First-principles data

When monoclinic Tl2Mn(SO4)2·6H2O (space group P2_1/c) is calculated with r²SCAN+U+rVV10, the absolute local spin moment on Mn including SOC is 4.27 μ_B and the net spin magnetisation including spin-orbit coupling is 5.00 μB per formula unit.
We ran r2SCAN on NbZnGa (space group Amm2) and found that its 4p orbital population per Ga atom (occupied states) is 2.6 and its gallium 4p band centre (filled states only, Fermi level at zero) is -4.08 eV.
We ran r2SCAN on monoclinic Li2Eu5O8 (space group C2/m) and found that its bulk modulus divided by modulus of rigidity is 2.34, its longitudinal sound velocity v_L is 5.11 km s⁻¹, its transverse speed of sound is 2.67 km s⁻¹, its mean sound velocity v_m is 2.98 km s⁻¹, its T_Debye is 376 K and its minimum lattice thermal conductivity is 1.0 W/(m·K).
We ran r2SCAN on HfNi5Ge (space group P4/mmm) and found that its principal component of the electric field gradient at the hafnium site is 2.63 ×10²¹ V/m², its asymmetry parameter of the electric field gradient at Hf is 0.00, its absolute value of the nuclear quadrupole coupling constant of hafnium is 214 MHz, its highest Hf NQR frequency is 45.8 MHz, its principal component of the electric field gradient at the germanium site is 3.30 ×10²¹ V/m² and its asymmetry parameter of the electric field gradient at Ge is 0.00.
When rhombohedral CaNb(BO3)2 (space group R-3) is calculated with r2SCAN, the m* of holes parallel to the (001) plane is 15 m0 and the hole effective mass along the c axis is 10 m0.
When RbAuBr2Cl (space group I4/mmm) is calculated with r²SCAN+rVV10 shifted to the HSE06 gap, the refractive index extrapolated to infinite wavelength is 3.68, the high-frequency relative permittivity is 13.6, the zero-frequency electronic birefringence Δn(0) is 2.256, the birefringence Δn at 589 nm is 1.169, the direct absorption edge (α = 1 μm⁻¹) is 0.65 eV and the calculated absorption threshold measured from the band-gap energy is 0.05 eV.
We ran r²SCAN+rVV10 on tetragonal In4As3Te (space group I-42m) and found that its mean Bader atomic volume of indium is 25.5 Å^3, its mean Bader atomic volume of arsenic is 33.8 Å^3 and its mean Bader atomic volume of tellurium is 44.4 Å^3.
We ran r2SCAN on the 189Os Mössbauer effect in orthorhombic perovskite CaOsO3 and found that its osmium isomer shift δ_IS (rel. to Ir-189 source) is 1.14 mm/s.
When monoclinic La6Au2NS (space group P2_1/c) is calculated with r²SCAN+rVV10, the average net Bader charge per La atom is 1.25 e, the average net Bader charge per Au atom is -2.07 e, the average net Bader charge per N atom is -1.84 e and the average net Bader charge per S atom is -1.50 e.
When YP3O9 (space group Cc) is calculated with HSE06, the calculated lowest direct bandgap is 7.71 eV and the calculated SOC-corrected band gap is 7.66 eV.
When monoclinic Ag3ZrF7 (space group Cm) is calculated with r2SCAN, the slope of E_g versus pressure is -62.0 meV/GPa, the calculated slope of E_g versus the natural logarithm of volume is 2.39 eV, the calculated a_V (lowest direct gap) is 1.47 eV and the bulk modulus B is 38.5 GPa.
When LiV2O5 (space group Pmn21) is calculated with r²SCAN+U, the hole mass along the a-axis is 3.4 m0 and the hole effective mass along the c axis is 9.4 m0.